Task: estimate the AM05 result for a neutral In vacancy (site 2 of 2) in AgCuIn4 in Fmmm (24-atom cell, from the pure elements) (remark: doubtful: it includes the strain energy of another functional's geometry).
Answer: formation energy 1.08 eV

Task: estimate the HSE06 result for a (110) slab of tetragonal CuIrTi4 in P4/mmm (film 6.4 angstroms in thickness) (remark: doubtful: it includes the strain energy of another functional's geometry).
Answer: surface energy 2.29 J/m²

Q: What does r²SCAN give for neutral Cu on the Zn site (next to 7 Cu and 1 Ni) in trigonal Zn3Cu2Ni in P-3m1 (36-atom supercell)?
A: The mean outward shift of the defect site's first shell of neighbours is -0.014 Å and the largest shift of a host atom is 0.024 Å.

Q: What does LDA give for the (11-20) surface of CaNi2Ga in P63/mmc (10.2 Å film) (remark: doubtful: it includes the strain energy of another functional's geometry)?
A: The surface energy is 1.72 J/m².